[rSCAN] Zr2CoNi2PdGe3 [Amm2] (remark: doubtful: it includes the strain energy of another functional's geometry): energy of mixing from Zr2CoPd3Ge3 and Zr2CoNi3Ge3 in the Amm2 structure = -9.151 meV/atom
[HSE12s] Zr2CoNiPd2Ge3 [Amm2] (remark: doubtful: the cell and its end members may not have kept one structure): energy of mixing from Zr2CoPd3Ge3 and Zr2CoNi3Ge3 in the Amm2 structure = 20.32 meV/atom